Simulation summary

Q: What does rev-vdW-DF2 give for CH₃CHCH* on Ru(0001)?
A: The shortest bond from adsorbate C to surface Ru is 2.05 Å, the shortest bond from adsorbate H to surface Ru is 1.87 Å, the longest C-H bond length within the adsorbate is 1.20 Å and the longest C-C bond length within the adsorbate is 1.51 Å.